## Zr2WAl2 (P4/mbm)
HSE06 results
D(E) averaged from about 0.2 eV below to about 0.2 eV above EF: 0.453 states/eV per atom
arithmetic mean of the Voigt and Reuss shear moduli: 88.75 GPa
Hill-averaged Young's modulus: 221.5 GPa
C11: 240.4 GPa
C12: 134.9 GPa
C13: 91.94 GPa

## Sn2NiAg4Au (No. 38), on the lattice of AuCu4NiSn2
EV93 results
D(E) averaged from about 0.2 eV below to about 0.2 eV above EF: 0.341 states/eV per atom

## NbS2 (R-3m)
rev-vdW-DF2 results
D(E) averaged from about 0.2 eV below to about 0.2 eV above EF: 0.618 states/eV per atom
average electron speed at the Fermi level: 4.227 10⁵ m/s

## B2 RhAl (Pm-3m), -1% biaxial strain in the (110) plane
HSE06 results
D(E) averaged from about 0.2 eV below to about 0.2 eV above EF: 0.166 states/eV per atom
average electron speed at the Fermi level: 8.454 10⁵ m/s

## Sn4AgAuPd2 (No. 164)
HSE12 results
D(E) averaged from about 0.2 eV below to about 0.2 eV above EF: 0.276 states/eV per atom

## CrB-type YGe (No. 63)
LDA results
D(E) averaged from about 0.2 eV below to about 0.2 eV above EF: 0.491 states/eV per atom
average electron speed at the Fermi level: 4.592 10⁵ m/s

## Ni6FeW (No. 123)
r2SCAN results
D(E) averaged from about 0.2 eV below to about 0.2 eV above EF: 0.897 states/eV per atom
near-EF spin polarization: -9.16 %
maximum local spin moment: 3.258 μ_B

## SnWSe4 (No. 8)
vdW-DF3-opt2 results
D(E) averaged from about 0.2 eV below to about 0.2 eV above EF: 0.395 states/eV per atom

## Sn2PSe2 (No. 166), +0.8% uniaxial strain along [11-20]
r²SCAN+D3(BJ) results
D(E) averaged from about 0.2 eV below to about 0.2 eV above EF: 0.219 states/eV per atom
elastic strain energy: 0.522 meV atom⁻¹
uniaxial stress (tension positive): 0.794 GPa

## Ni2PtFe2Mn (No. 47)
TASK results
D(E) averaged from about 0.2 eV below to about 0.2 eV above EF: 0.604 states/eV per atom
near-EF spin polarization: -57.35 %
maximum local spin moment: 3.806 μ_B

## TiTaIrNi5 (Pmm2), -1.5% biaxial strain in the (010) plane
SCAN results
remark: doubtful: the average over energy may be far from the value at the Fermi level itself, and can even change the other way
D(E) averaged from about 0.2 eV below to about 0.2 eV above EF: 0.279 states/eV per atom

## Ag2PtY3 (No. 123)
WC results
D(E) averaged from about 0.2 eV below to about 0.2 eV above EF: 0.759 states/eV per atom